TaSi2 (No. 180), Sb(i) diffusion by r²SCAN -> Bader charge of Sb (at the transition state) -0.50 e, magnetic moment of Sb (at the transition state) 0 μB, relaxation volume (at the transition state) 29.8 Å³, shortest Sb-Si distance (at the transition state) 2.48 Å, shortest Sb-Ta distance (at the transition state) 2.60 Å
α-cristobalite SiO2(101) with 4.9 single silanols per nm², Sb atom (in C6H18ClSb2Si2; bonded to Cl and Sb, and to O of the surface) of the adsorbed product of the step O-SbCl2* + Sb(SiMe3)3 → O-SbCl(Sb(SiMe3)2)* + SiMe3Cl (earlier: SbCl3 binds at O-H and loses Cl as HCl), coverage 0.61 per nm² by r²SCAN on r²SCAN+rVV10 geometries (remark: the product may have lower forms; less sure, as electrons probably drifted into a level that the hole pulls down) -> Bader charge of Sb (with the core hole, counting its charge) 1.41 e, adsorbate's gain of Bader electrons with the core hole (which overstates the charge transfer) 0.21
Sb on Ta's site in amorphous TaB2, mean over sites by r²SCAN (remark: a learned potential made the glass) -> Bader charge of Sb 0.47 e, Bader volume of Sb 16.8 Å³, magnetic moment of Sb 0 μB, distance from Sb to its nearest atom 2.31 Å
an extra Sb atom in amorphous Ru70Ta30, relaxed from the largest voids, mean over sites by r²SCAN (remark: a learned potential made the glass) -> Bader charge of Sb (at rest) -0.04 e, Bader volume of Sb (at rest) 17.9 Å³, magnetic moment of Sb (at rest) 0 μB, distance from Sb to its nearest atom (at rest) 2.57 Å
HfN (Fm-3m), Sb migration by the vacancy mechanism, on Hf's site, paired with a vacancy of Hf by r²SCAN -> Bader charge of Sb (at the transition state) -0.37 e, magnetic moment of Sb (at the transition state) 0 μB, relaxation volume (at the transition state) 17.4 Å³, shortest Sb-N distance (at the transition state) 2.43 Å, shortest Sb-Hf distance (at the transition state) 2.75 Å
TiSi (No. 62), Sb(i) diffusion, cell edges ordered b < c < a by r²SCAN -> Bader charge of Sb (in the lowest state) -1.13 e, magnetic moment of Sb (in the lowest state) 0 μB, relaxation volume (in the lowest state) 28.2 Å³, shortest Sb-Si distance (in the lowest state) 2.60 Å, shortest Sb-Ti distance (in the lowest state) 2.63 Å
ZrSi2 (Cmcm), Sb migration by the interstitial mechanism, axes c < a < b by r²SCAN -> Bader charge of Sb (in the lowest state) -0.56 e, magnetic moment of Sb (in the lowest state) 0 μB, relaxation volume (in the lowest state) 25.7 Å³, shortest Sb-Si distance (in the lowest state) 2.69 Å, shortest Sb-Zr distance (in the lowest state) 2.87 Å
interstitially incorporated Sb in amorphous TiN, starting positions at the largest voids, after relaxation, mean over sites by r²SCAN (remark: a learned potential made the glass) -> Bader charge of Sb (at rest) -0.52 e, Bader volume of Sb (at rest) 25.8 Å³, magnetic moment of Sb (at rest) 0 μB, distance from Sb to its nearest atom (at rest) 2.30 Å